crystal, space group, case, method, remark, result
Ti2NbSi2, P4/mbm, [110] axis strained uniaxially by -3%, DFT (PBEsol), -, frequency of the lowest Γ-point optical mode (negative values denote imaginary frequencies) 117.3 cm-1
PdNiAuIn, Pmmm, -, HSE03, -, bulk modulus B 150 GPa
ordered HgS0.25Se0.5Te0.25, I-42m, -, LAK, -, calculated Eg 0.00 eV
Rh2Au3, I4/mmm, -, DFT (PBEsol), -, frequency of the lowest Γ-point optical mode (negative values denote imaginary frequencies) 61.93 cm-1
Nb2GaP, R-3m, -, PET-MAD-S 1.6 (machine-learned potential), -, enthalpy of formation -0.46 eV atom⁻¹
ZnHgSe2, Cm, -, DFT (PBEsol), -, Debye temperature from elastic constants 193.4 K
CTi2, P-3m1, -, DFT (PBEsol), -, V/N 12.9 A^3/atom
RhNiCu2, Pmm2, -, DFT-LDA, doubtful, enthalpy of formation 0.07 eV atom⁻¹
BiRhBr6, C2, -, r2SCAN+D3(BJ), -, hole effective mass mh* harmonically averaged over directions 2.016 mₑ
ordered Cd0.5Hg0.5Se0.5S0.5, Cc, -, vdW-DF3-opt2, -, V/N 27.6 A^3/atom
AgS2, Pa-3, -, DFT (PBEsol), without LO-TO splitting, maximum zone-center phonon frequency (no LO-TO splitting) 534 cm-1
AgZn2I5, P1, -, DFT (PBEsol), doubtful: it relaxed to a cell whose proportions differ from the given one's by over 8%, CBM effective mass 0.29 mₑ